## Al$_{4}$Ni$_{15}$Si [P4/mmm]
r²SCAN results
first-neighbor distance r(Ni–Ni): 2.44 Å
d$_{NN}$(Ni–Si): 2.44 Å
d$_{NN}$(Ni–Al): 2.48 Å

## PtSbTi$_{6}$ [Pm$\bar{3}$]
r²SCAN results
first-neighbor distance r(Ti–Ti): 2.45 Å
d$_{NN}$(Ti–Pt): 2.83 Å
d$_{NN}$(Ti–Sb): 2.88 Å

## Na3Y2UTe6 [C2/m]
r²SCAN+rVV10 results
d$_{NN}$(Y–Te): 3.09 Å
d$_{NN}$(U–Te): 3.16 Å
d$_{NN}$(Na–Te): 3.18 Å

## Cr$_{8}$Ta$_{3}$V [P3m1]
r²SCAN results
first-neighbor distance r(Cr–Cr): 2.36 Å
d$_{NN}$(Ta–Cr): 2.77 Å
d$_{NN}$(V–Cr): 2.78 Å

## Sc$_{2}$Te$_{4}$V [Cm]
r²SCAN+rVV10 results
d$_{NN}$(V–Te): 2.81 Å
d$_{NN}$(Sc–Te): 2.83 Å

## Cu3SiO4 [I-42m]
r²SCAN results
d$_{NN}$(Si–O): 1.64 Å
d$_{NN}$(Cu–O): 2.03 Å

## BaCu$_{5}$P$_{3}$ [Cmcm]
r²SCAN results
d$_{NN}$(Cu–P): 2.32 Å
first-neighbor distance r(Cu–Cu): 2.44 Å
d$_{NN}$(Ba–P): 3.22 Å

## F$_{2}$NpO$_{3}$ [C2/m]
r²SCAN+rVV10 results
first-neighbor distance r(O–O): 1.34 Å
d$_{NN}$(Np–O): 1.74 Å
d$_{NN}$(Np–F): 2.06 Å